First-principles data

When Co-for-Ir substitution at the coincidence-site-lattice interface of IrAl(110) with O-terminated α-quartz SiO2(0001) (1.27 nm² of interface per solute atom, surface cell ratio 10:6, relative rotation 0°, residual SiO2 strain 1.4% / -0.6%) is calculated with PBEsol (remark: not checked against measurements; an idealized interface, with no sites tried inside the SiO2; the partner has distorted), the energy change on moving the solute from a substitutional site in bulk IrAl to the most stable segregation site is -0.70 eV.
When an ordered monolayer of the aminosilane C8H21NSi (O-H* + R-SiMe2(NMe2) → O-SiMe2R* + HNMe2, R = butyl) on hydroxylated alpha-Al2O3(1-102), 4.1 terminal OH nm⁻² and 4.1 bridging OH nm⁻² (2.05 molecules/nm², 1 per cell) is calculated with BEEF-vdW on rev-vdW-DF2 geometries (remark: not checked against measurements), the reaction energy per molecule relative to the uncoated surface and gas-phase molecules (negative = favorable) is -1.18 eV.
We ran r2SCAN+rVV10 on Sr adatom on a free-standing 1T-HfS2 monolayer with a nearest-neighbour S divacancy across the layer, one vacancy in the top and one in the bottom face (at the saddle point for penetration through the sheet) and found that its ΔE_def(sheet) is 3.12 eV.
We ran B3LYP-D4/C-PCM on the first transition state in the aqueous cleavage of the Ge-O bond of Ge(GeH3)(OH)2-OGeH3 (a cluster model of germanium's native oxide) by HF with H3O⁺ (3 further explicit waters, etchant at 1 mol/L, its parts already together, associative path; at this point: Ge-F forms and H transfer) and found that its r(Ge–O_leaving) is 1.882 Å, its modulus of the imaginary frequency ωi is 59 cm-1, its incipient Ge–F bond length is 2.667 Å and its angle between the forming bond and the leaving-group bond is 168 deg.